First-principles data

r2SCAN meta-GGA gives Pd2AlBi (No. 123) a PDOS(E_F) of palladium 4d orbitals per eV per atom of Pd of 0.19, a PDOS(E_F) of aluminum 3p orbitals per eV per atom of Al of 0.37, a PDOS(E_F) of bismuth 6s orbitals per eV per atom of Bi of 0.090 and a PDOS(E_F) of bismuth 6p orbitals per eV per atom of Bi of 0.39.